{"formula": "aqueous half-reaction [Cu(C5H5N)(H2O)4]²⁺ + e⁻ ⇌ [Cu(C5H5N)(H2O)2]⁺ + 2 H2O", "case": "ligand, in any protonation state: pyridine", "xc": "LC-ωPBE-D3(BJ)/SMD//B3LYP-D4 with no outer waters and a literature proton hydration energy", "remark": "the same calculation in ωB97M-V/SMD missed its lab check; the method's mean absolute error on like measurements is 0.44 V", "standard electrode potential vs SHE [V]": 0.83}
{"formula": "aqueous half-reaction [RuF6]²⁻ + e⁻ ⇌ [RuF6]³⁻", "xc": "r2SCAN-D4/SMD//B3LYP-D4 with no outer waters and a literature proton hydration energy", "remark": "the same calculation in ωB97M-V/SMD missed its lab check; the method's mean absolute error on like measurements is 0.26 V", "standard electrode potential vs SHE [V]": -1.07}
{"formula": "aqueous-phase cathodic half-reaction [VOCl2(H2O)3]⁺ + H⁺ + e⁻ → [VCl2(OH)(H2O)3]⁺", "xc": "LC-ωPBE-D3(BJ)/SMD//B3LYP-D4 with no outer waters", "remark": "the same calculation in ωB97M-V/SMD missed its lab check; the method's mean absolute error on like measurements is 0.44 V", "standard electrode potential vs SHE [V]": 1.19}
{"formula": "the aqueous half-reaction [VOCl(OH)(H2O)3]⁺ + H⁺ + e⁻ ⇌ [VOCl(H2O)4]⁺", "xc": "ωB97M-V/SMD//B3LYP-D4 with no outer waters", "remark": "this method missed its lab check; the method's mean absolute error on like measurements is 0.49 V", "standard electrode potential vs SHE [V]": 1.65}
{"formula": "aqueous half-reaction [SnCl3(OH)3]²⁻ + 2 H⁺ + 2 e⁻ ⇌ [SnCl3(OH)]²⁻ + 2 H2O", "xc": "ωB97M-V/SMD//B3LYP-D4 with no outer waters", "remark": "this method missed its lab check; the method's mean absolute error on like measurements is 0.49 V", "standard electrode potential vs SHE [V]": 0.24}
{"formula": "aqueous half-reaction [Cu(NH3)3(H2O)2]²⁺ + e⁻ ⇌ [Cu(NH3)3]⁺ + 2 H2O", "xc": "ωB97M-V/SMD//B3LYP-D4 with no outer waters and a literature proton hydration energy", "remark": "this method missed its lab check; the method's mean absolute error on like measurements is 0.49 V", "standard electrode potential vs SHE [V]": 0.54}
{"formula": "cathodic reaction of [Sn(OH)5(H2O)]⁻ with 2 H⁺ and 2 e⁻ to give [Sn(OH)3]⁻ and 3 H2O in aqueous media", "xc": "ωB97M-V/SMD//B3LYP-D4 with no outer waters", "remark": "this method missed its lab check; the method's mean absolute error on like measurements is 0.49 V", "standard electrode potential vs SHE [V]": 0.25}
{"formula": "the aqueous half-reaction [SnCl(H2O)5]³⁺ + 2 e⁻ ⇌ [SnCl(H2O)3]⁺ + 2 H2O", "xc": "r2SCAN-D4/SMD//B3LYP-D4 with no outer waters and a literature proton hydration energy", "remark": "the same calculation in ωB97M-V/SMD missed its lab check; the method's mean absolute error on like measurements is 0.26 V", "standard electrode potential vs SHE [V]": 1.06}
{"formula": "aqueous half-reaction [Co(C2H3O2)(H2O)5]²⁺ + e⁻ ⇌ [Co(C2H3O2)(H2O)5]⁺", "case": "ligand, in any protonation state: acetate", "xc": "PBE0-D3(BJ)/SMD//B3LYP-D4 with 12 explicit outer waters", "remark": "the method's mean absolute error on like measurements is 0.19 V", "standard electrode potential vs SHE [V]": 1.93}
{"formula": "the aqueous half-reaction [Cu(C3H2O4)(H2O)3] + e⁻ ⇌ [Cu(C3H2O4)(H2O)2]⁻ + H2O", "case": "ligand, in any protonation state: malonate", "xc": "r2SCAN-D4/SMD//B3LYP-D4 with 12 explicit outer waters", "remark": "the method's mean absolute error on like measurements is 0.30 V", "standard electrode potential vs SHE [V]": -0.30}
{"formula": "electrode reaction [Pt(OH)3(H2O)3]⁺ + 2 e⁻ = [Pt(OH)3(H2O)]⁻ + 2 H2O in water", "xc": "r2SCAN-D4/SMD//B3LYP-D4 with 12 explicit outer waters", "remark": "the method's mean absolute error on like measurements is 0.30 V", "standard electrode potential vs SHE [V]": 0.38}
{"formula": "aqueous-phase cathodic half-reaction [VOF2(HF)(H2O)2]⁺ + H⁺ + e⁻ → [VF3(H2O)3]⁺", "xc": "ωB97M-V/SMD//B3LYP-D4 with no outer waters", "remark": "this method missed its lab check; the method's mean absolute error on like measurements is 0.49 V", "standard electrode potential vs SHE [V]": 1.62}
{"formula": "aqueous half-reaction [Fe(CN)5(H2O)]²⁻ + e⁻ ⇌ [Fe(CN)5(H2O)]³⁻", "case": "ligand, in any protonation state: cyanide", "xc": "LC-ωPBE-D3(BJ)/SMD//B3LYP-D4 with no outer waters and a literature proton hydration energy", "remark": "the same calculation in ωB97M-V/SMD missed its lab check; the method's mean absolute error on like measurements is 0.44 V; a species may have a lower form", "standard electrode potential vs SHE [V]": -0.04}
{"formula": "aqueous half-reaction [VOCl2(H2O)3] + H⁺ + e⁻ ⇌ [VCl2(OH)(H2O)3]", "xc": "ωB97M-V/C-PCM//B3LYP-D4 with no outer waters", "remark": "the same calculation in ωB97M-V/SMD missed its lab check", "standard electrode potential vs SHE [V]": 0.52}
{"formula": "cathodic reaction of [SnF2(OH)3(H2O)]⁻ with 2 H⁺ and 2 e⁻ to give [SnF2(OH)]⁻ and 3 H2O in aqueous media", "xc": "ωB97M-V/SMD//B3LYP-D4 with 12 explicit outer waters plus a DLPNO-CCSD(T) correction found without them", "remark": "the method's mean absolute error on like measurements is 0.09 V", "standard electrode potential vs SHE [V]": 0.08}
{"formula": "aqueous half-reaction [MoF(OH)3(H2O)2] + e⁻ ⇌ [MoF(OH)3(H2O)2]⁻", "xc": "r2SCAN-D4/SMD//B3LYP-D4 with 12 explicit outer waters", "remark": "the method's mean absolute error on like measurements is 0.30 V", "standard electrode potential vs SHE [V]": -0.56}
{"formula": "the aqueous half-reaction [Mn(NH3)6]³⁺ + e⁻ ⇌ [Mn(NH3)6]²⁺", "xc": "ωB97M-V/SMD//B3LYP-D4 with 12 explicit outer waters", "remark": "the method's mean absolute error on like measurements is 0.19 V", "standard electrode potential vs SHE [V]": 0.99}
{"formula": "aqueous half-reaction [Pt(OH)2(H2O)4]²⁺ + 2 H⁺ + 2 e⁻ ⇌ [Pt(H2O)4]²⁺ + 2 H2O", "xc": "ωB97M-V/SMD//B3LYP-D4 with no outer waters", "remark": "this method missed its lab check; the method's mean absolute error on like measurements is 0.49 V", "standard electrode potential vs SHE [V]": 1.27}
{"formula": "aqueous half-reaction [Au(C2O4)(H2O)2]⁺ + 2 e⁻ ⇌ [Au(C2O4)(H2O)]⁻ + H2O", "case": "ligand, in any protonation state: oxalate", "xc": "ωB97M-V/C-PCM//B3LYP-D4 with no outer waters and a literature proton hydration energy", "remark": "the same calculation in ωB97M-V/SMD missed its lab check", "standard electrode potential vs SHE [V]": 1.68}
{"formula": "1e⁻ reduction of aqueous [Fe(C6H4O2)(H2O)4]⁺", "case": "ligand, in any protonation state: catecholate", "xc": "PBE0-D3(BJ)/SMD//B3LYP-D4 with no outer waters and a literature proton hydration energy", "remark": "the same calculation in ωB97M-V/SMD missed its lab check; the method's mean absolute error on like measurements is 0.38 V; a ligand is largely a radical, so the oxidation state is only formal", "standard electrode potential vs SHE [V]": -0.01}
{"formula": "cathodic reaction of [Pd(OH)5(H2O)]⁻ with 2 H⁺ and 2 e⁻ to give [Pd(OH)3(H2O)]⁻ and 2 H2O in aqueous media", "xc": "r2SCAN-D4/SMD//B3LYP-D4 with no outer waters", "remark": "the same calculation in ωB97M-V/SMD missed its lab check; the method's mean absolute error on like measurements is 0.26 V", "standard electrode potential vs SHE [V]": 1.00}
{"formula": "aqueous half-reaction [MoOF5]²⁻ + H⁺ + e⁻ ⇌ [MoF5(OH)]²⁻", "xc": "r2SCAN-D4/SMD//B3LYP-D4 with 12 explicit outer waters", "remark": "the method's mean absolute error on like measurements is 0.30 V", "standard electrode potential vs SHE [V]": -0.52}
{"formula": "aqueous half-reaction [VOF3(H2O)2] + e⁻ ⇌ [VOF3(H2O)]⁻ + H2O", "xc": "ωB97M-V/C-PCM//B3LYP-D4 with no outer waters and a literature proton hydration energy", "remark": "the same calculation in ωB97M-V/SMD missed its lab check", "standard electrode potential vs SHE [V]": 1.24}
{"formula": "aqueous half-reaction [VO2Cl2(OH)]²⁻ + H⁺ + e⁻ ⇌ [VOCl2(OH)2]²⁻", "xc": "LC-ωPBE-D3(BJ)/SMD//B3LYP-D4 with no outer waters", "remark": "the same calculation in ωB97M-V/SMD missed its lab check; the method's mean absolute error on like measurements is 0.44 V", "standard electrode potential vs SHE [V]": 0.99}
{"formula": "aqueous half-reaction [MoOF2(OH)2]⁻ + H2O + e⁻ ⇌ [MoF2(OH)4]²⁻", "xc": "ωB97M-V/SMD//B3LYP-D4 with no outer waters and a literature proton hydration energy", "remark": "this method missed its lab check; the method's mean absolute error on like measurements is 0.49 V", "standard electrode potential vs SHE [V]": -1.09}
{"formula": "aqueous half-reaction [RuF3(H2O)3] + e⁻ ⇌ [RuF3(H2O)3]⁻", "xc": "PBE0-D3(BJ)/SMD//B3LYP-D4 with 12 explicit outer waters", "remark": "the method's mean absolute error on like measurements is 0.19 V", "standard electrode potential vs SHE [V]": -0.49}
{"formula": "aqueous half-reaction [MoOF5]⁻ + e⁻ ⇌ [MoOF5]²⁻", "xc": "ωB97M-V/SMD//B3LYP-D4 with 12 explicit outer waters", "remark": "the method's mean absolute error on like measurements is 0.19 V", "standard electrode potential vs SHE [V]": 1.13}
{"formula": "aqueous half-reaction [RuO(H2O)5]²⁺ + H⁺ + e⁻ ⇌ [Ru(OH)(H2O)5]²⁺", "xc": "PBE0-D3(BJ)/SMD//B3LYP-D4 with no outer waters", "remark": "the same calculation in ωB97M-V/SMD missed its lab check; the method's mean absolute error on like measurements is 0.38 V", "standard electrode potential vs SHE [V]": 1.04}
{"formula": "aqueous half-reaction [CrO2Cl2(OH)]⁻ + H2O + 3 H⁺ + 3 e⁻ ⇌ [CrCl2(OH)2(H2O)2]⁻", "xc": "PBE0-D3(BJ)/SMD//B3LYP-D4 with 12 explicit outer waters", "remark": "the method's mean absolute error on like measurements is 0.19 V; a species often fell apart among outer waters", "standard electrode potential vs SHE [V]": 1.62}
{"formula": "aqueous-phase cathodic half-reaction [MoO2(OH)(H2O)3]⁺ + H⁺ + e⁻ → [MoO(OH)2(H2O)3]⁺", "xc": "r2SCAN-D4/SMD//B3LYP-D4 with 12 explicit outer waters", "remark": "the method's mean absolute error on like measurements is 0.30 V", "standard electrode potential vs SHE [V]": -0.16}
{"formula": "the aqueous half-reaction [SnCl(OH)3(H2O)2] + 2 H⁺ + 2 e⁻ ⇌ [SnCl(OH)(H2O)2] + 2 H2O", "xc": "LC-ωPBE-D3(BJ)/SMD//B3LYP-D4 with no outer waters", "remark": "the same calculation in ωB97M-V/SMD missed its lab check; the method's mean absolute error on like measurements is 0.44 V", "standard electrode potential vs SHE [V]": 0.23}
{"formula": "aqueous half-reaction [MoO3F2(H2O)]²⁻ + e⁻ ⇌ [MoO2F2(OH)2]³⁻", "xc": "r2SCAN-D4/SMD//B3LYP-D4 with no outer waters and a literature proton hydration energy", "remark": "the same calculation in ωB97M-V/SMD missed its lab check; the method's mean absolute error on like measurements is 0.26 V", "standard electrode potential vs SHE [V]": -1.88}